{"compound": "RhCeAs", "space_group": "Pnma, No. 62", "method": "r2SCAN+D3", "G (polycrystalline average) [GPa]": 34.9, "Young's modulus (isotropic average) [GPa]": 94.4, "Poisson's ratio of a randomly oriented polycrystal": 0.354, "C11 [GPa]": 109, "C12 [GPa]": 56.6, "C13 [GPa]": 80.5}
{"compound": "CsCl-type cobalt aluminide", "method": "PBEsol", "E_form [eV per atom]": -0.62, "expt.": "formation enthalpy -26.4 kcal/mol (CsCl type)"}